formula; symmetry; case; theory; E_f [eV]
Zr7Ba6CsO21; #148; neutral vacant oxygen site, O-rich growth conditions; PBEsol; 0.33
Zr2ZnN3; #160; neutral vacant zinc site, Zn-rich growth conditions; r2SCAN; 0.22
BiAlAgY5; #69; neutral vacant bismuth site, Bi-rich growth conditions; r2SCAN; 3.75
SnNiSi2O6; #15; neutral vacant tin site, Sn-rich growth conditions; r2SCAN+U; 2.29
ZrMnO4; #13; neutral vacant oxygen site, O-rich growth conditions; r2SCAN; 3.30
CuCa2SbTe; #194; neutral vacant copper site, Cu-rich growth conditions; r2SCAN+rVV10; -0.05
CdTi4(AsO4)6; P-1; neutral O vacancy, O-rich; r2SCAN; 1.85
Ta2NiPt3; Pmm2; neutral Ni vacancy, Ni-rich; r2SCAN; 1.58